PtIrCaSi₂ (space group P4/nmm), (1 0 0) surface plane, 6.1 Å film by DFT-PBEsol → WF 4.17 eV
Sn₄Au₄Cu₃In (space group C2/m), (1 0 0) surface plane, 19.9 Å film by r2SCAN+SOC → calculated band-gap energy 0.00 eV
TaSe₄ (space group C2/c) by hybrid DFT (HSE06) → density of electronic states g(E) within roughly 0.4 eV on either side of the Fermi level 0.208 states/eV per atom
W₅Nb₂Ta (space group I4/mmm), molybdenum-for-tantalum substitution (Mo_Ta), 1 in 4 by DFT-PBEsol → density of electronic states g(E) within roughly 0.4 eV on either side of the Fermi level 0.471 states/eV per atom
Sn2Ge13Si (space group P3m1), neutral Sn-on-Ge antisite (site 9 of 13), 48-atom cell, from the pure elements by MACE-MPA-0 (machine-learned potential) → energy of formation 0.18 eV
HfPdSi (space group Pnma) by hybrid DFT (HSE06) → calculated band-gap energy 0.00 eV
Al5P4Sb (space group Imm2) by PBEsol+D3 → directional harmonic mean hole mass ⟨1/mh*⟩⁻¹ 0.337 m0
Mg3Cd3STe5 (space group P3m1), neutral Cd vacancy (next to 4 Te), 48-atom cell, from the pure elements by DFT (r2SCAN) (remark: doubtful) → energy of formation 2.87 eV
Y2C3N6 (space group C2/m, No. 12), Mn-on-Y substitution, x_Mn = 25% by PBEsol+DMFT → largest local d moment surviving at long times in the paramagnet 4.048 μB, largest instantaneous d-shell moment m_inst 4.139 μB
SnAl₈Sr₉Si₁₈ (space group C2/m), far pair by SOGGA11 → density of electronic states g(E) within roughly 0.4 eV on either side of the Fermi level 0.220 states/eV per atom
Cu₄NiCo (space group P3m1), (112̄0) surface plane, 7.5 Å film by EAM (force field) → surface energy 1.86 J m-2
In₂Mg₄LiNaSe₈ (space group Pm) by B3PW91 (remark: doubtful: it includes the strain energy of another functional's geometry) → ΔH_mix relative to NaMg₂InSe₄ (Ama2) and LiMg₂InSe₄ (Ama2) 4.142 meV/atom